Simulation summary

| compound | symmetry | system | functional | remark | isotropic ²⁹Si hyperfine coupling a [MHz] | axial ²⁹Si hyperfine coupling b (A∥ = a + 2b) [MHz] |
|---|---|---|---|---|---|---|
| diamond cubic Si | Fd-3m | interstitial Ta, charge +2, spin 3/2, about Td symmetry, nucleus: Si with 4 Si at 2.35 to 2.36 Å, 9.73 Å from the atom with the most spin, mean of 12 alike | HSE | sensitive to the k-mesh; the isotropic part lacks core polarization | -0.90 | -0.10 |
| 4H-carborundum | - | carbon–silicon divacancy (Va_C–Va_Si), 4H polytype, charge +1, spin 3/2, on the hexagonal site of C and the hexagonal site of Si, about C3v symmetry, nucleus: Si with 4 C at 1.88 to 1.89 Å, 3.58 Å from the atom with the most spin, mean of 3 alike | DD-PBE0 on HSE06 geometries | a state with opposed spins is lower; not HSE06's ground state; the isotropic part lacks core polarization | 0.68 | -0.11 |
| alpha-quartz SiO2 | P3221 | P on Si's site next to interstitial O, charge 0, spin 1/2, about C2 symmetry, nucleus: Si with 4 O at 1.60 to 1.64 Å, 4.04 Å from the atom with the most spin, mean of 2 alike | HSE | the isotropic part lacks core polarization | 0.28 | -0.23 |
| beta-trisilicon tetranitride | - | antimony-on-nitrogen substitution (Sb_N), charge -3, spin 1/2, on the N site with 3 Si at a mean 1.74 Å, about C1 symmetry, nucleus: Si with 2 N at 1.78 to 1.79 Å, 1 Sb at 2.39 Å and 1 Si at 2.40 Å, 2.39 Å from the atom with the most spin | DD-PBE0 on HSE06 geometries | this charge is never the stable one; the isotropic part lacks core polarization | -110 | -7.38 |